{"compound": "LiSrCaMg2AlN4", "space_group": "P2/m", "method": "HSE06", "theoretical minimum direct band gap [eV]": 3.42}
{"compound": "Sr3Lu4O9", "space_group": "R3", "method": "HSE06", "theoretical minimum direct band gap [eV]": 4.74}
{"compound": "orthorhombic LaScSe3", "space_group": "Pnma, orthorhombic", "method": "HSE06", "theoretical minimum direct band gap [eV]": 2.25, "theoretical band gap with SOC [eV]": 2.13, "calculated density [g/cm^3]": 5.41, "energy relative to competing phases [meV per atom]": -5}
{"compound": "rhombohedral Ge4TeSe3", "space_group": "R3m, rhombohedral", "method": "HSE06", "theoretical minimum direct band gap [eV]": 0.37, "theoretical band gap with SOC [eV]": 0.23}
{"compound": "hexagonal CuBr", "space_group": "P6222, hexagonal", "method": "HSE06+D3", "theoretical minimum direct band gap [eV]": 2.15, "calculated density [g/cm^3]": 5.94, "expt.": "CuBr (F-43m): band gap 3.08 eV, density 5.1 g/cm³"}
{"compound": "cubic Ca2TeSe", "space_group": "Fd-3m, cubic", "method": "HSE06", "theoretical minimum direct band gap [eV]": 2.37, "theoretical band gap with SOC [eV]": 2.12}
{"compound": "monoclinic SbS2", "space_group": "C2/m, monoclinic", "method": "HSE06", "theoretical minimum direct band gap [eV]": 2.08}
{"compound": "tetragonal In3GaTe4", "space_group": "I-42m, tetragonal", "method": "HSE06", "theoretical minimum direct band gap [eV]": 0.15}
{"compound": "hexagonal InNbW3Se8", "space_group": "P63/mmc, hexagonal", "method": "r2SCAN", "theoretical minimum direct band gap [eV]": 1.25}
{"compound": "hexagonal Be2TiN2", "space_group": "P63/mmc, hexagonal", "method": "r2SCAN", "theoretical minimum direct band gap [eV]": 1.25}
{"compound": "cubic K2Ba2Te3", "space_group": "I213, cubic", "method": "HSE06", "theoretical minimum direct band gap [eV]": 2.98}
{"compound": "trigonal Li2SnF6", "space_group": "P-31m, trigonal", "method": "HSE06", "theoretical minimum direct band gap [eV]": 7.87}
{"compound": "tetragonal Y4Mg3S9", "space_group": "I41/amd, tetragonal", "method": "HSE06", "theoretical minimum direct band gap [eV]": 3.11}
{"compound": "tetragonal Li3Zn4NbS8", "space_group": "P-4, tetragonal", "method": "HSE06", "theoretical minimum direct band gap [eV]": 1.87}
{"compound": "trigonal MgHfN2", "space_group": "P3m1, trigonal", "method": "r2SCAN", "theoretical minimum direct band gap [eV]": 3.69}
{"compound": "orthorhombic Na2CuVS4", "space_group": "Fddd, orthorhombic", "method": "HSE06", "theoretical minimum direct band gap [eV]": 2.21}
{"compound": "rhombohedral Cu3Al4AsS6", "space_group": "R3, rhombohedral", "method": "HSE06", "theoretical minimum direct band gap [eV]": 3.21, "theoretical band gap with SOC [eV]": 3.00}
{"compound": "tetragonal LiReO4", "space_group": "P42/nmc, tetragonal", "method": "HSE06", "theoretical minimum direct band gap [eV]": 5.60}
{"compound": "K2PdS", "space_group": "Cmcm", "method": "HSE06", "theoretical minimum direct band gap [eV]": 1.22}
{"compound": "cubic NaDyO2", "space_group": "Fd-3m, cubic", "method": "HSE06", "remark": "4f levels left out", "theoretical minimum direct band gap [eV]": 5.68}
{"compound": "NaLiSc2Te4", "space_group": "R-3m", "method": "HSE06", "theoretical minimum direct band gap [eV]": 2.10, "theoretical band gap with SOC [eV]": 0.97}
{"compound": "tetragonal SrCa2Pb4S7", "space_group": "I4/mmm, tetragonal", "method": "HSE06", "theoretical minimum direct band gap [eV]": 1.45}
{"compound": "Ba9Ni4Sn5O27", "space_group": "R-3m", "method": "HSE06", "theoretical minimum direct band gap [eV]": 3.35, "theoretical band gap with SOC [eV]": 3.27}
{"compound": "monoclinic Ir3Si5", "space_group": "P21/c, monoclinic", "method": "HSE06", "theoretical minimum direct band gap [eV]": 1.52}
{"compound": "trigonal InAl3Sb4", "space_group": "P3m1, trigonal", "method": "r2SCAN", "theoretical minimum direct band gap [eV]": 0.96}
{"compound": "MgAl30O45", "space_group": "R3", "method": "HSE06", "theoretical minimum direct band gap [eV]": 4.38}
{"compound": "rhombohedral BiSiAsO5", "space_group": "R3, rhombohedral", "method": "HSE06", "theoretical minimum direct band gap [eV]": 4.90, "theoretical band gap with SOC [eV]": 4.79}
{"compound": "monoclinic LiBa4Ta3N8", "space_group": "P21/c, monoclinic", "method": "HSE06", "theoretical minimum direct band gap [eV]": 3.36, "theoretical band gap with SOC [eV]": 3.29}
{"compound": "monoclinic AgGeBr3·H2O", "space_group": "Cc, monoclinic", "method": "HSE06", "theoretical minimum direct band gap [eV]": 4.49, "calculated density [g/cm^3]": 2.97}
{"compound": "monoclinic RbGaTe2", "space_group": "C2/c, monoclinic", "method": "r²SCAN+rVV10", "theoretical minimum direct band gap [eV]": 1.71}
{"compound": "rhombohedral TlBiO3", "space_group": "R-3, rhombohedral", "method": "HSE06", "theoretical minimum direct band gap [eV]": 2.14}
{"compound": "trigonal CaMgPI", "space_group": "P-3m1, trigonal", "method": "HSE06", "theoretical minimum direct band gap [eV]": 3.35, "calculated density [g/cm^3]": 3.11}